Simulation summary

amorphous InGaZnO4 quenched at 3 K/ps, In atom (with a share of the trapped electrons; neighbours O at 2.17, 2.18, 2.32, 2.37 and 2.44 Å; nearest metal Zn at 2.65 Å; 1.87 Å from the defect) at an O vacancy (charge 0; the missing O was bonded to 2 In, 1 Ga and 1 Zn; nearest metals Zn at 1.5 Å, In at 1.9 Å, Ga at 2.1 Å, In at 3.0 Å and Ga at 3.6 Å) by r2SCAN (remark: not checked against measurements; a learned potential made the glass; includes a lasting rearrangement of the glass; with the core hole its sign may differ) -> initial-state In 1s core-level binding energy shift relative to the In average in the defect-free film -0.18 eV, ΔEB(In 1s, initial state) with respect to the same site in the defect-free cell -0.13 eV
amorphous In-Ga-Zn oxide (In:Ga:Zn = 5:1:6), In atom (bonded to 5 O; to 6 O without the defect; 3.25 Å from the defect) at interstitial H (charge -1; as H on metal; nearest metals In at 1.9 Å, In at 1.9 Å, In at 2.8 Å, Zn at 3.0 Å and Zn at 3.2 Å) by r2SCAN (remark: not checked against measurements; a learned potential made the glass; usually not the lowest form at this charge; without the cell's charged background, about 0.2 eV higher per unit of positive charge; with the core hole its sign may differ) -> initial-state In 1s core-level binding energy shift relative to the In average in the defect-free film 0.39 eV, ΔEB(In 1s, initial state) with respect to the same site in the defect-free cell 0.32 eV
amorphous In-Ga mixed oxide with a molar In-to-Ga ratio of 2:1, In atom (bonded to 6 O; 3.38 Å from the defect) at an O vacancy (charge +2; the missing O was bonded to 2 In and 1 Ga; nearest metals Ga at 1.8 Å, In at 2.5 Å, In at 2.6 Å, In at 2.9 Å and In at 3.4 Å) by r2SCAN (remark: not checked against measurements; a learned potential made the glass; includes a lasting rearrangement of the glass; without the cell's charged background, about 0.2 eV higher per unit of positive charge; with the core hole its sign may differ) -> initial-state In 1s core-level binding energy shift relative to the In average in the defect-free film 0.10 eV, ΔEB(In 1s, initial state) with respect to the same site in the defect-free cell 0.15 eV
amorphous 1:3:6 indium-gallium-zinc oxide, In atom (bonded to 6 O; 3.85 Å from the defect) at an O vacancy holding one H (charge +1; as H on metal; the missing O was bonded to 1 In, 1 Ga and 2 Zn; nearest metals Ga at 1.9 Å, Zn at 2.0 Å, Zn at 2.4 Å, In at 2.8 Å and Zn at 3.6 Å) by r2SCAN (remark: not checked against measurements; a learned potential made the glass; without the cell's charged background, about 0.2 eV higher per unit of positive charge; with the core hole its sign may differ) -> initial-state In 1s core-level binding energy shift relative to the In average in the defect-free film -0.02 eV, ΔEB(In 1s, initial state) with respect to the same site in the defect-free cell -0.02 eV
amorphous 2:1:1 indium-gallium-zinc oxide, In atom (bonded to 6 O; 2.66 Å from the defect) at interstitial H (charge -1; as a hydroxyl; nearest metals Ga at 2.4 Å, In at 2.7 Å, In at 2.7 Å, In at 2.8 Å and In at 2.8 Å) by r2SCAN (remark: not checked against measurements; a learned potential made the glass; metals trap two of the electrons, and in HSE06 such forms are almost never as stable as charge +1; without the cell's charged background, about 0.2 eV higher per unit of positive charge; with the core hole its sign may differ) -> initial-state In 1s core-level binding energy shift relative to the In average in the defect-free film -0.39 eV, ΔEB(In 1s, initial state) with respect to the same site in the defect-free cell -0.15 eV
amorphous 10:1:1 indium-gallium-zinc oxide, In atom (bonded to 5 O; 2.54 Å from the defect) at interstitial H (charge +1; as a hydroxyl; nearest metals In at 2.5 Å, In at 2.7 Å, Ga at 2.7 Å, In at 2.8 Å and In at 2.9 Å) by r2SCAN (remark: not checked against measurements; a learned potential made the glass; includes a lasting rearrangement of the glass; without the cell's charged background, about 0.2 eV higher per unit of positive charge; with the core hole its sign may differ) -> initial-state In 1s core-level binding energy shift relative to the In average in the defect-free film 0.01 eV, ΔEB(In 1s, initial state) with respect to the same site in the defect-free cell 0.17 eV
amorphous 3:1:2 indium-gallium-zinc oxide, In atom (bonded to 5 O; to 6 O without the defect; 2.45 Å from the defect) at an O vacancy holding two H (charge +2; as one H on metal and a hydroxyl; the missing O was bonded to 2 In and 1 Ga; nearest metals Ga at 1.8 Å, In at 2.2 Å, In at 2.4 Å, Ga at 3.4 Å and Zn at 3.5 Å) by r2SCAN (remark: not checked against measurements; a learned potential made the glass; without the cell's charged background, about 0.2 eV higher per unit of positive charge; with the core hole its sign may differ) -> initial-state In 1s core-level binding energy shift relative to the In average in the defect-free film -0.03 eV, ΔEB(In 1s, initial state) with respect to the same site in the defect-free cell 0.40 eV
amorphous 4:2:3 indium-gallium-zinc oxide, In atom (bonded to 6 O; 2.60 Å from the defect) at interstitial H (charge -1; as a hydroxyl; nearest metals Zn at 2.4 Å, In at 2.6 Å, In at 2.6 Å, In at 3.0 Å and In at 3.0 Å) by r2SCAN (remark: not checked against measurements; a learned potential made the glass; it may ionize in a larger cell; metals trap two of the electrons, and in HSE06 such forms are almost never as stable as charge +1; includes a lasting rearrangement of the glass; without the cell's charged background, about 0.2 eV higher per unit of positive charge; with the core hole its sign may differ) -> initial-state In 1s core-level binding energy shift relative to the In average in the defect-free film 0.01 eV, ΔEB(In 1s, initial state) with respect to the same site in the defect-free cell -0.05 eV